Compound & System & Method & Remark & Result \\
\hline
α-cristobalite SiO2(101) with 4.9 single silanols per nm² & etch step (*O)SnF3 + HCl(g) → *OH + SnClF3(g) (HCl breaking the last Sn-O back bond; once the site has reacted with 2 HF; Sn in place of the reacting Si atom; the site also has a dative bond to *OH), 1.63 nm² cell & r2SCAN+rVV10 & not checked against measurements & E$_{ads}$ = E(surface + reactant) − E(surface) − E(reactant) -0.46 eV; energy of the separated products relative to the separated reactants 0.71 eV; reaction energy from separated reactants to separated products at the most favorable site found 0.61 eV \\
Cl/Si(001)-(2×1), Cl-covered everywhere but the reaction site & reaction C2H4(g) → C2H4* (addition to dangling bonds; one C atom bonds to each site) at the two atoms of one dimer (bare Ge and bare Ge), cell cross-section 2.36 nm² parallel to the surface & RPBE//r2SCAN+rVV10 & not checked against measurements & adsorption energy before reaction, E(adsorbed) − E(separated) -0.19 eV; reaction energy relative to the separated reactants -0.86 eV \\
bare Ge(111)-(2×2) surface with adatoms & reaction GeH4(g) → GeH3* + H* (dissociative adsorption; GeH3 goes to the Ge rest atom and H to the Ge adatom) at an adatom and the nearest rest atom (bare Ge and bare Ge), cell cross-section 1.66 nm² parallel to the surface & r2SCAN+rVV10 & not checked against measurements & adsorption energy before reaction, E(adsorbed) − E(separated) -0.27 eV; reaction energy relative to the separated reactants -1.05 eV \\
mono-F-terminated Si(100)-(2×1) (one F bonded to each dimer atom) & etch step (*Ge)(*Si)SiF2 + HF(g) → (*Si)SiF3 + *GeH (HF breaking the Si-Ge back bond; once the site has reacted with 1 F2; Ge in place of one of the site's Si neighbours), simulation cell with a 1.18 nm² cross-section parallel to the surface & ωB97M-V//r2SCAN+rVV10 & not checked against measurements & E$_{ads}$ of the reactant prior to reaction (more negative = stronger binding) -0.35 eV; reaction energy from the separated reactants to the product -1.16 eV \\
hydroxylated monoclinic HfO$_2$($\bar{1}$11) surface with terminal and bridging OH densities of 2.3 and 2.3 nm⁻², respectively & reaction O-H* + Hf(NMe2)4 → O-Hf(NMe2)3* + HNMe2 (first ligand exchange), cell cross-section 1.31 nm² parallel to the surface & HSE06-D3(BJ)//r2SCAN+rVV10 & not checked against measurements & adsorption energy before reaction, E(adsorbed) − E(separated) -3.15 eV; overall reaction energy, from separated reactants to separated products -3.66 eV; product-complex energy relative to the separated reactants (products adsorbed, not yet desorbed) -3.44 eV \\
H-precovered Si(001)-(2×1), reaction site excepted, with one As atom in the subsurface directly under the site & reaction Ge2H6(g) → GeH3* + GeH3* (dissociative adsorption) at the two atoms of one dimer (bare Si and bare Si), cell cross-section 2.36 nm² parallel to the surface & HSE06-D3(BJ)//r2SCAN+rVV10 & not checked against measurements & adsorption energy before reaction, E(adsorbed) − E(separated) -0.64 eV \\
clean wurtzite ZnO(10$\bar{1}$0) surface & ligand transfer O* + COCl2 → O-COCl* + Cl*, which hands Cl to a top Zn atom (originally bonded to 3 O), simulation cell with a 1.34 nm² cross-section parallel to the surface & ωB97M-V//r2SCAN+rVV10 & not checked against measurements & E$_{ads}$ of the reactant prior to reaction (more negative = stronger binding) -0.83 eV; reaction energy from the separated reactants to the product -3.25 eV \\
AlN(10$\bar{1}$0) with NH$_2$ on every surface Al and H on every surface N, one per atom & reaction N-H* + Sn(NMe2)4 → N-Sn(NMe2)3* + HNMe2 (first ligand exchange), cell cross-section 0.93 nm² parallel to the surface & RPBE//r2SCAN+rVV10 & not checked against measurements & adsorption energy before reaction, E(adsorbed) − E(separated) 0.66 eV; overall reaction energy, from separated reactants to separated products 0.91 eV; reaction energy at the most stable site found, from separated reactants to separated products 0.73 eV; product-complex energy relative to the separated reactants (products adsorbed, not yet desorbed) 2.29 eV; energy of desorption of the gaseous product -1.38 eV \\